Calculated properties

Crystal; Space group; Case; Method; Remark; Result
RbMgTlF4; I4mm; on the lattice of KMgTlF4; HSE06; -; calculated lowest direct bandgap 5.258 eV
CaNaSCl; R3m; -; rVV10; doubtful; direction-averaged hole mass mh (harmonic mean) 1.293 mₑ
TiSi4C5; I-4, #82; +2.4% equibiaxial strain in (001); HSE06; -; calculated lowest direct bandgap 2.951 eV
Sc3ZnO; Pm-3m, #221; -; HSE06; -; min. optical phonon freq. at Γ (imag. as negative) 147.0 cm⁻¹